Simulation summary

DFT (r2SCAN) predicts that Pb5SnS3Te3 in P3m1, trigonal (uniaxial strain ε = -1.2% along [0001]) has an electron effective mass of 0.28 m_0.
DFT-PBEsol gives AgZnPO4 in I-4, tetragonal an electron effective mass of 0.43 m_0.
vdW-DF2 gives KSeO4 in P-1, triclinic (uniaxial strain ε = +1.5% along [100]) an electron effective mass of 1.16 m_0.
hybrid DFT (HSE06) predicts that CaK2Se2 in P-3m1 has an electron effective mass of 0.27 m_0.
DFT-PBEsol gives CdSnCl6 in R-3, rhombohedral an electron effective mass of 0.45 m_0.
r2SCAN+D3(BJ) gives SiH2Br2 in C2/c, monoclinic (at a pressure of 6 GPa) an electron effective mass of 0.47 m_0.
DFT-PBEsol predicts that high-pressure clinoenstatite (MgSiO3) in C2/c, monoclinic (+2% biaxial strain in (100), no Poisson relaxation) has an electron effective mass of 0.40 m_0.
DFT-PBEsol gives LuLiSSe in C2/m, monoclinic an electron effective mass of 0.58 m_0.
r2SCAN+rVV10 predicts that YInMn2O7 in Imma, orthorhombic has an electron effective mass of 1.37 m_0.
TASK gives KBi2NbO6 in R3, rhombohedral an electron effective mass of 2.05 m_0.
GLLB-SC predicts that PbHfS3 in R3c, rhombohedral has an electron effective mass of 0.47 m_0.
vdW-DF-cx predicts that Ca3In2O6 in I4/mmm, tetragonal has an electron effective mass of 0.29 m_0.